DFT results

compound & symmetry & case & functional & result \\
\hline
MgInBO$_{4}$ & Pnma, #62 & - & r2SCAN meta-GGA & bulk modulus 180 GPa \\
AlSiS3 & R-3 & - & HSE06 hybrid DFT & computed band gap 3.28 eV \\
Y$_{7}$Co$_{6}$Al$_{5}$ & Pmc2$_{1}$, #26 & neutral missing Y atom & r2SCAN meta-GGA & change of the net moment by a vacancy 1.12 μB \\
MgK$_{2}$SiTe$_{2}$Se$_{2}$ & No. 113 & - & r²SCAN+rVV10 & magnetic moment 0.00 μB/atom \\
Ir$_{2}$Cu$_{3}$Ge$_{2}$ & Ibam, #72 & - & r2SCAN meta-GGA & formation energy -0.01 eV/atom \\
Ir$_{2}$Si & Pnma, #62 & (112)-oriented surface & r2SCAN meta-GGA & work function 4.97 eV \\
alpha-NaAlO$_{2}$ & - & - & r2SCAN meta-GGA & shear modulus 107 GPa; Young's modulus 260 GPa \\
Cu$_{3}$Fe$_{3}$Ga$_{2}$Te$_{8}$ & P$\bar{4}$, #81 & - & r2SCAN meta-GGA & formation energy -0.17 eV/atom \\